Simulation summary

## trigonal Ag₇In₃ [P3m1]
DFT-LDA results
DOS near EF (about ±0.4 eV): 0.312 states/eV per atom

## orthorhombic BiTaNbGe₂Sb [Imm2]
r2SCAN meta-GGA results
DOS near EF (about ±0.4 eV): 0.267 states/eV per atom

## hexagonal Na₂CuTiS₄ [P-6m2], Cl substitutional on S (Cl(S)) (next to 3 Ti), 25% Cl
r2SCAN meta-GGA results
DOS near EF (about ±0.4 eV): 0.304 states/eV per atom

## monoclinic HfTaNb₄N₆ [Pm], O substitutional on N (O(N)) (next to 1 Hf, 3 Nb and 2 Ta), 1 in 12
r2SCAN meta-GGA results
DOS near EF (about ±0.4 eV): 0.234 states/eV per atom

## orthorhombic LaThZn [Ima2]
DFT (PBEsol) results
DOS near EF (about ±0.4 eV): 1.165 states/eV per atom
isotropic shear modulus μ (Hill approximation): 23.98 GPa
Young's modulus (Voigt–Reuss–Hill average): 63.36 GPa
highest zone-center phonon frequency of the computed cell: 182.5 cm-1
E_mix (ref. Th₂Zn and La₂Zn, both I4/mcm): 38.62 meV/atom
isotropic Poisson ratio (VRH): 0.321

## Al4N2SbP [Pm]
DFT (PBEsol) results
DOS near EF (about ±0.4 eV): 0.122 states/eV per atom

## SnSiGe2 [P3m1], Sb substituting for Sn, under +2% of biaxial strain in the (0001) plane, 1 in 9
r2SCAN meta-GGA results
remark: doubtful
DOS near EF (about ±0.4 eV): 0.121 states/eV per atom

## α-gold monoselenide
DFT-LDA results
DOS near EF (about ±0.4 eV): 0.163 states/eV per atom

## WMoN2 [Imm2], neutral W-on-Mo antisite, 32-atom cell
DFT (PBE) results
DOS near EF (about ±0.4 eV): 0.546 states/eV per atom

## orthorhombic Ta₂NbWAl₁₂ [Pmmm]
PBE+rVV10L results
DOS near EF (about ±0.4 eV): 0.241 states/eV per atom

## hexagonal Hf₅GaSn₃ [P6₃/mcm], Sc substitutional on Hf (Sc(Hf)) (8-fold site), 1 in 20
r2SCAN+SOC results
DOS near EF (about ±0.4 eV): 0.537 states/eV per atom

## orthorhombic Sc₂Ta₂Al₃ [Cmmm], neutral Ta-on-Sc antisite (Ta(Sc)), 28-atom cell
DFT (PBEsol) results
DOS near EF (about ±0.4 eV): 0.560 states/eV per atom

## rhombohedral Fe₂Co [R32], neutral Fe-on-Co antisite (Fe(Co)), 24-atom cell
r2SCAN meta-GGA results
DOS near EF (about ±0.4 eV): 1.428 states/eV per atom

## MgIrAl2 [Fm-3m], neutral Mg-on-Al antisite, 32-atom cell
DFT (PBE) results
remark: doubtful
DOS near EF (about ±0.4 eV): 0.263 states/eV per atom

## FeNbSe4 [P-6m2], Ni substituting for Fe, 1 in 4
DFT-LDA results
DOS near EF (about ±0.4 eV): 0.721 states/eV per atom
spin polarization near the Fermi level: -16.19 %
M_tot per cell: 5.044 μ_B
largest single-site spin moment (m_max): 1.747 μ_B

## rhombohedral LiPtF₆ [R-3], neutral Pt-on-Li antisite (Pt(Li)), 32-atom cell
LAK results
DOS near EF (about ±0.4 eV): 0.492 states/eV per atom